Computed values

At the transition-state theory on r2SCAN+rVV10 level, the etch step (*Ge)2(*GeH)Ge(OH) + H2O(g) → (*Ge)(*GeH)Ge(OH)2 + *GeH (H2O breaking the Ge-Ge back bond) on (100) germanium with a 2×1 dimer reconstruction and every dimer atom singly H-terminated (cell area 1.28 nm²) (remark: this method missed its lab check on barriers) shows a log₁₀[r(1 Torr, 25 °C)/s⁻¹] for reaction from the gas phase (r per free site) of -16.7, a log₁₀[r(1 Torr, 250 °C)/s⁻¹] for reaction from the gas phase (r per free site) of -8.9, a log₁₀[r(1 Torr, 600 °C)/s⁻¹] for reaction from the gas phase (r per free site) of -4.6, a decadic logarithm of the barrier-crossing rate constant in s⁻¹ from the adsorbed state at 25 °C of -14.6, a decadic logarithm of the barrier-crossing rate constant in s⁻¹ from the adsorbed state at 250 °C of -3.7 and a decadic logarithm of the barrier-crossing rate constant in s⁻¹ from the adsorbed state at 600 °C of 2.2. According to transition-state theory on HSE06-D3(BJ)//r2SCAN+rVV10 with a ωB97M-V cluster correction, the etch step (*Si)2(*SiH)Si• + SF6(g) → (*Si)2(*SiH)SiF + SF5(g) (the dangling bond taking F from SF6) on Si(100)-(2×1), with one H on each dimer atom (1.18 nm² cell) (remark: r2SCAN+rVV10 missed its lab check on barriers; semilocal DFT tends to lower or remove radicals' barriers) has a log₁₀[r(1 Torr, 25 °C)/s⁻¹] for reaction from the gas phase (r per free site) of -5.1, a log₁₀[r(1 Torr, 250 °C)/s⁻¹] for reaction from the gas phase (r per free site) of -1.3, a log₁₀[r(1 Torr, 600 °C)/s⁻¹] for reaction from the gas phase (r per free site) of 1.0, a decadic logarithm of the barrier-crossing rate constant in s⁻¹ from the adsorbed state at 25 °C of 2.0 and a decadic logarithm of the barrier-crossing rate constant in s⁻¹ from the adsorbed state at 250 °C of 7.0. According to transition-state theory on HSE06-D3(BJ)//r2SCAN+rVV10, the etch step (*O)SiF3 + F(g) → *O• + SiF4(g) (F• breaking the last Si-O back bond, from the Si side; once the site has reacted with 2 HF) on alpha-cristobalite SiO₂ (101) surface bearing 4.9 F per square nanometre (1.63 nm² supercell) (remark: this method missed its lab check on barriers; a barrierless path may exist; semilocal DFT tends to lower or remove radicals' barriers) has a log10 of the rate of passing over the activation barrier in s⁻¹ per available site, gas reactant at 1 Torr, 25 °C of -2.1, a log10 of the rate of passing over the activation barrier in s⁻¹ per available site, gas reactant at 1 Torr, 250 °C of 0.5 and a log10 of the rate of passing over the activation barrier in s⁻¹ per available site, gas reactant at 1 Torr, 600 °C of 2.0.